compound & symmetry & theory & calculated band gap [eV] \\
\hline
SrZnPF & P4/nmm & r²SCAN & 1.18 \\
Lu2O2(SO4) & C2/c & HSE06 & 7.27 \\
lutetium yttrium nitride (Lu3YN4) & R-3m & HSE06 & 0.90 \\
Tl2CdSiS4 & I-42m & HSE06 & 1.61 \\
Lu3SbF12 & Pm & HSE06 & 6.69 \\
cesium lithium cadmium sulfide (CsLiCdS2) & I-4m2 & HSE06 & 3.18 \\
SnI2F2 & R3 & an optimally tuned hybrid with spin-orbit coupling & 2.63 \\
LiAlF4 & F-43m & HSE06 & 9.26 \\
Cs2Sn2Se2S3 & R3 & HSE06 & 2.45 \\
BeGa2S4 & I-42m & HSEsol & 3.42 \\
KThCl3F2 & Pnma & r²SCAN+rVV10 & 4.43 \\
TaSe2Cl2 & C2/m & HSE06 & 1.15 \\